Computed values

A Zn atom (bonded to 3 O at 2.00 to 2.05 Å and 1 Zn at 2.78 Å; 1.7 Å from the defect's centre; 1.4 Å into the amorphous InGaZn4O7 from the interface) at an O vacancy (charge 0; 2.2 Å into the amorphous InGaZn4O7 from the interface) in a stack of amorphous Al2O3 on amorphous InGaZn4O7 was studied in DFT-HSE06 (remark: one small model of the interface), where its ground-state IAO charge of Zn equals 1.12 e.